First-principles data

| Formula | Space group | System | Method | Remark | Result |
|---|---|---|---|---|---|
| cubic ruthenium | Fm-3m | sulfur replacing ruthenium at the intrinsic stacking fault on the (111) plane | RPBE on rescaled r²SCAN geometries (VASP) | not checked against measurements; the reference site may not be converged; a lower structure may be missing | segregation energy (on the site nearest the fault plane, negative if bound) 0.475 eV; segregation energy (on the lowest site near the fault, negative if bound) 0.001 eV |
| cyclo[CCHCH2CHCCHCH2CH]_ads → cyclo[CCCH2CHCCHCH2CH]_ads + H_ads at the platinum (111) surface | - | - | RPBE//rev-vdW-DF2 | - | activation barrier from the adsorbed reactant 1.14 eV |
| cubic Y2O3 | Ia-3 | Ge on Y's site next to Hf on Y's site, in its lowest form at each charge | DFT (r2SCAN) | not checked against measurements | transition level above valence band (-1/-2) 4.34 eV; pressure coefficient of the transition level's height above the valence band (-1/-2) 25 meV/GPa; pressure coefficient of the transition level's depth below the conduction band (-1/-2) 2 meV/GPa |
| tetragonal Al2SbAs | P-4m2 | Er_{Al}, ordered structure, atoms exchanged with the bulk elements | r²SCAN+rVV10 with HSE06 band edges | the guest's 4f shell is frozen; not checked against measurements | formation energy with Fermi level in mid gap -0.39 eV; most stable charge with Fermi level in mid gap 0.00 e |
| Si dangling bond (backed by three O) with added O near the interface of SiO2 on Si0.5Ge0.5(001) strained to Si | - | 3.2 Å into the a-SiO2 from interface 2 | DFT (r2SCAN) | one site in one model; the site was built around H, so may be tight; a lower structure may be missing; the passivant also bonds to other atoms; not checked against measurements | passivation reaction energy (negative if exothermic) exchanging atoms with O2 molecules (Fermi level at mid-gap of Si0.5Ge0.5) -4.89 eV; passivation reaction energy (negative if exothermic) from H2O, releasing H2 (Fermi level at mid-gap of Si0.5Ge0.5) -2.41 eV |
| an O vacancy in amorphous In-Ga-Zn oxide (In:Ga:Zn = 2:3:1) | - | mean over 4 sites with 2 In + 1 Ga + 1 Zn around the O site | hybrid DFT (HSE06) | a learned potential made the glass; not checked against measurements | lowest single-hop barrier (charge +2, the vacancy moves) 0.65 eV |
| amorphous mixed oxide of indium, gallium and zinc in the atomic proportions 3:2:1 | - | hydroxyl's O at interstitial H (charge -1; with two electrons trapped on metals) | LAK ΔSCF on r²SCAN geometries | a learned potential made the glass; without the cell's charged background, about 0.2 eV higher per unit of positive charge; most sites may ionize in a larger cell; some sites aren't minima in HSE06; some sites include a lasting rearrangement of the glass; most sites are probably less stable than at charge +1 | core-level O 1s binding-energy shift (relative to its element's mean in the defect-free film, mean over 32 sites) 1.24 eV; core-level O 1s binding-energy shift (relative to its element's mean in the defect-free film, lowest of 32 sites) 0.49 eV; core-level O 1s binding-energy shift (relative to its element's mean in the defect-free film, highest of 32 sites) 2.50 eV; core-level O 1s binding-energy shift (relative to its element's mean in the defect-free film, mean over the 9 sites where it's bonded to 2 In and 1 Ga) 1.39 eV; core-level O 1s binding-energy shift (relative to its element's mean in the defect-free film, mean over the 3 sites where it's bonded to 2 In and 1 Zn) 1.33 eV; core-level O 1s binding-energy shift (relative to its element's mean in the defect-free film, mean over the 3 sites where it's bonded to 3 In) 1.17 eV |
| amorphous mixed oxide of indium, gallium and zinc in the atomic proportions 10:1:1 | - | In atom (bonded to 6 O; 3.85 Å from the defect) at an O vacancy (charge +2; the missing O was bonded to 4 In; nearest metals In at 2.3 Å, In at 2.5 Å, In at 2.5 Å, In at 3.1 Å and In at 3.6 Å) | DFT (r2SCAN) | not checked against measurements; a learned potential made the glass; without the cell's charged background, about 0.2 eV higher per unit of positive charge; with the core hole its sign may differ | initial-state In 1s binding-energy shift (relative to its element's mean in the defect-free film) -0.34 eV; initial-state In 1s binding-energy shift (relative to the same atom without the defect) 0.10 eV |
| CH3CH2I* → CH3CHI* + H* on Rh(111) precovered with 3.0 PF3/nm² | - | 1.01 nm² of surface per periodic cell | optB88-vdW//rev-vdW-DF2 | the same calculation in rev-vdW-DF2 missed its lab check on clean surfaces' barriers; the barrier may be too high, as the path starts above the reactants' lowest state; any barrier to entering the layer is left out; only an estimate, as no saddle converged; a reactant or product has no intact minimum; further bonds break past the saddle | energy of the transition state relative to the gas-phase reactant -0.54 eV |
| bare β-Ga2O3 (010) surface | - | C atom (in C4H10AlO; bonded to 3 H and C; 2.6 Å above the adsorbate-free surface's top heavy atom) of reacted AlMe2(OiPr) (split into C4H10AlO (on Ga and O) and CH3 (on Ga)), surface concentration Γ = 0.73 nm⁻² | HSE06 ΔSCF on r²SCAN+rVV10 geometries | its lab check passed, but had no case like this; the surface is metastable, as it has a lower form; other products may be lower | core-level C 1s binding energy (from the vacuum level of the adsorbate-free surface, calibrated to one measured line) 290.33 eV |
| Pca2_1 ZrO2 (010) slab in vacuum (6 cation layers) | - | polar axis [001], HCl-covered surfaces (1 HCl/27 Å² each) | r²SCAN+rVV10 | not checked against measurements; the bare film is only metastable | energy change from the bare film (per HCl taken up, negative if favorable) -2.195 eV |
| transition state 2 of the aqueous-phase Hf(OH)3-OHf(OH)3 + HF reaction (Hf–O scission, cluster model of HfO2) | - | 4 further explicit waters, etchant at 1 mol/L, a path on which the metal first binds the new group; at this point: 2 H transfers | B3LYP-D4/C-PCM | - | Hf-O distance (bond to the leaving group) 2.316 Å; magnitude of the imaginary frequency 721 cm-1 |
| low-cristobalite SiO2(101) (single-silanol coverage: 4.9 nm⁻²) | - | band of the antisymmetric deformation of CH3 bonded to C (2 modes per cell) at the reacting site after the step O-H* + SiMe3(OEt) → O-SiMe2(OEt)* + CH4, cell covering 1.6 square nanometres | rev-vdW-DF2 | not checked against measurements; the product may have lower forms | infrared intensity (per cell, field normal to the surface) 2.5 km/mol |
| aluminum nitride | - | Si_{Al}–Hf_{Al} center, charge -1, spin 1/2, about Cs symmetry, nucleus: Al with 4 N at 1.86 to 1.89 Å, 3.36 Å from the atom with the most spin, mean of 2 alike | PBEsol on HSE06 geometries | - | quadrupole coupling eQVzz/h of ²⁷Al -1.95 MHz; net spin on the atom (in its Voronoi cell) 0.008 electrons |
| rhombohedral barium titanate | R3m | Mn_{Ti} | DD-RSH-CAM | - | distance from the Mn atom to its nearest neighbour, O (charge +3) 1.77 Å; displacement of the Mn atom from the lattice site (charge +3) 0.23 Å; distance from the Mn atom to its nearest neighbour, O (charge +2) 1.84 Å; displacement of the Mn atom from the lattice site (charge +2) 0.33 Å; distance from the Mn atom to its nearest neighbour, O (charge 0) 1.83 Å; displacement of the Mn atom from the lattice site (charge 0) 0.10 Å |
| cubic indium oxide | - | Au_{In}, at the In site with 6 O neighbors (average distance 2.19 Å), spin moment 1 μB in the +1 charge state and 0 μB in the 0 charge state, with the +1 charge state in a metastable structure | hybrid DFT (HSE06) | one charge is never the lowest (negative U); the host also self-traps holes; such energies were too low in their lab check | vertical emission energy if radiative (hole capture at charge 0) 0.25 eV; vertical photoionization energy (hole release from charge +1) 2.16 eV |